Calculated properties

formula & space group & system & functional & remark & result \\
\hline
CuRu2O4 & Fd-3m & - & r2SCAN meta-GGA & - & magnetization M 0.4 μB per atom \\
CrWMo2S8 & Cmcm & - & HSE06+D3 & - & computed E_gap 0.6 eV \\
Lu3AsSeS & Imm2 & wavelength: 633, thickness: 10 & r2SCAN meta-GGA & - & smallest principal value of ħω_p 4.58 eV; intermediate principal plasma energy normalized to the largest 0.94; photon-energy span of the optically clear window above the lowest-lying plasmon mode 0.00 eV; 633 nm reflectivity 40 %; −ε1/ε2 at 633 nm 0.67; CIE L* 47 \\
Sc4Tc3In & Pmma & - & r2SCAN meta-GGA & - & magnetization M 0.0 μB per atom \\
MgSnVO3F3 & P2_1 & temperature: 300 & Boltzmann equation in the hybrid HSE06 & - & average phonon broadening relative to mode frequency at 300 K from the BTE with the HSE06 hybrid functional 1.40 %; relative weight of the Wigner coherence term in κ_lat at 300 K (BTE with the HSE06 hybrid functional) 5.74 % \\
AgHgCdInS4 & I-4 & (102) surface & r2SCAN+rVV10 & - & specific surface energy 0.5 J/m^2 \\
Ba2HgO4 & I4/mmm & (110) surface & r2SCAN meta-GGA & - & ionization energy 5.7 eV \\
Sc2InN & P63/mmc & - & r2SCAN meta-GGA & - & enthalpy of formation -1.3 eV/atom \\
FeNiBe2 & P4/mmm & (102) surface & r2SCAN meta-GGA & - & WF 5.1 eV \\
In3Sn(PF6)3Cl2 & P1 & - & HSE06 hybrid DFT & - & computed direct band gap 4.52 eV \\
InAlO3 & R3m & - & r2SCAN meta-GGA & - & compression modulus 207 GPa \\
Sb4O4BrF3 & P2_1/m & - & r2SCAN+rVV10 & - & enthalpy of formation -1.7 eV/atom \\
Sr6BiS2ClF10 & I4mm & - & HSE06 with spin-orbit coupling & - & difference between the minimum direct gap and the fundamental gap (HSE06+SOC) 0.01 eV \\
Cr2TiO5 & C2/c & - & r2SCAN+U & - & magnetization M 0.0 μB per atom \\
Cs4Pd & Im-3m & - & r2SCAN+rVV10 & - & enthalpy of formation 0.1 eV/atom \\
MgMnB4 & Cmmm & - & r2SCAN meta-GGA & - & rigidity modulus 169 GPa; modulus of elasticity in tension 392 GPa \\
CuAuInAlTe4 & I-4 & temperature: 600, bands: hse06, carriers: electrons, doping: 19 & perturbation theory (r2SCAN) & - & electronic relative permittivity εel provided to AMSET 11.7 \\
PtCu3Be4 & I4/mmm & - & r2SCAN meta-GGA & - & magnetization M 0.0 μB per atom \\
Si2C5 & Pna2_1 & - & r2SCAN meta-GGA & - & high-frequency dielectric constant ε∞ 6.96; wavenumber of the lowest optical phonon at the Γ point 55 cm^-1; highest Γ-point phonon frequency including LO–TO splitting 1751 cm^-1; mean wavenumber of the polar vibrational modes 161 cm^-1 \\
Ca6CuSn2N & Fm-3m & (111) surface & r2SCAN meta-GGA & - & ionization energy 3.6 eV \\
SrSiO3 & P-1 & - & Boltzmann equation in r2SCAN & - & wave-like tunneling fraction of the lattice thermal conductivity at 300 K from the Boltzmann transport equation with r2SCAN 12.87 %; lattice thermal conductivity anisotropy ratio κ_max/κ_min at 300 K (BTE, r2SCAN) 1.71; smallest principal value of the lattice thermal conductivity tensor at 300 K from the Boltzmann transport equation with r²SCAN 1.84 W/m·K; ⟨Γ/ω⟩ (phonon BTE, r2SCAN, 300 K) 2.16 %; κl,avg at T = 300 K (r²SCAN) 2.43 W/m·K \\
ScSi & Pnma & - & r2SCAN meta-GGA & - & rigidity modulus 80 GPa; modulus of elasticity in tension 193 GPa \\
Ag2BeSiTe4 & I-42m & (213) surface & r2SCAN meta-GGA & may be polar & specific surface energy 0.3 J/m^2 \\
AgCd2GaTe4 & I-42m & temperature: 300, bands: hse06, carriers: electrons, doping: 19 & perturbation theory (r2SCAN) & - & electronic relative permittivity εel provided to AMSET 8.5 \\